With r²SCAN, we obtain for the V$_\text{N}$-C$_\text{Si}$ associate in β-Si$_{3}$N$_{4}$ (on N bonded to 3 Si at 1.73 Å on average, magnetization 1 μB per cell at charge +2 and 0 μB per cell at charge +1) (remark: one charge is never the lowest (negative U); one charge would lose its carrier to a band; such energies were too low in their lab check) a vertical emission energy for radiative electron capture at charge state +2 of 3.52 eV and a vertical photoionisation energy for hole release from charge state +2 of 1.47 eV.

With r²SCAN, we obtain for the H$_\text{i}$-W$_\text{Hf}$ associate in monoclinic HfO$_{2}$ (P2$_{1}$/c) (N↑ − N↓ equivalent to 1 μB at q = +2 and 2 μB at q = +1, higher-lying local minimum at q = +1) (remark: the spin is unsure; the pair isn't bound at some charges; the host also self-traps holes; such energies were too low in their lab check) an E$_{em}$^vert (h⁺ capture, initial q = +1) of 1.71 eV and a vertical photoionisation energy for hole release from charge state +2 of 3.51 eV.